Simulation summary

HISS predicts that La3ZrSb5 in P63/mcm has a density of states within about 0.4 eV of the Fermi energy of 0.276 states/eV per atom.
HSEsol gives RuCu3Al6 in P3m1, #156 a density of states within about 0.4 eV of the Fermi energy of 0.176 states/eV per atom.